Formula	Symmetry	System	observed	Theory	Remark	Average electron effective mass [m_0]
MgCs2SiTeSe3	Cm	-	-	r²SCAN	-	0.68
C10H5Cl2NO2	P-1	at p = 3 GPa	-	r²SCAN+D3(BJ)	doubtful	4.18
RbFeF6 (rubidium iron fluoride)	R-3	-	-	PBEsol	doubtful	5.29
PbMg2Cl6 (lead magnesium chloride)	P-31m	-	-	TASK	-	0.93
CaPbTeO6	P312	-	-	r²SCAN	-	0.42
LiH3O2	C2/m	-1.5% (001) biaxial strain	-	r²SCAN+D4	-	0.55
LiCdCl3 (lithium cadmium chloride)	Cmc21	-	-	r²SCAN+D3(BJ)	-	0.48
AgAlO2	P63/mmc	-	-	WC	-	0.49
CsCl-type calcium oxide	-	at p = 2 GPa	CaO (phase not stated) at ambient pressure: electron mass = 0.68 m_e (700 to 800 K, polaron, Hall mobility)	rSCAN	-	0.61
LiZnCdGaSe4	I-4	-	-	HSE06	-	0.17
beta-NaFeO2-type zinc germanium nitride	-	-	-	mBJ	-	0.25
MgHg2Zn3Te6 (magnesium mercury zinc telluride)	Pmm2	at p = 1 GPa	-	PBEsol	-	0.06
B2Al5As4P3	R3m	-	-	PBEsol	-	0.20
monoclinic Cu2SiS3	-	[100], [010] shear strain component = +5.4%	-	HSE06	-	0.27
MgZn5Se2Te4	P3m1	+2.4% biaxial strain in the (0001) plane, other dimensions held	-	HSE06	-	0.15
ZnInPS	R3m	-	-	PBEsol	-	0.11